Calculated properties

Compound; Symmetry; Theory; Modulus of rigidity [GPa]; Modulus of elasticity [GPa]
AsCdGaPo; P3m1; r²SCAN; 18.5; 48.8